Computed values

Compound & Symmetry & Functional & Result \\
\hline
Rh$_{3}$VZn$_{2}$ & Cmmm & r²SCAN & plasma frequency 2.10 eV; root-mean-square Fermi velocity 2.41 ×10⁵ m/s; interconnect figure of merit ρλ 32.0 ×10⁻¹⁶ Ω m²; lowest plasma frequency ω$_{p}$ 1.90 eV; maximum plasma energy ħω_p 2.26 eV; resistivity–mean free path product along the best axis 25.9 ×10⁻¹⁶ Ω m² \\
C$_{7}$H$_{5}$Cl$_{2}$NO & Cc & r²SCAN+rVV10 & elastic tensor component C$_{46}$ 4.1 GPa \\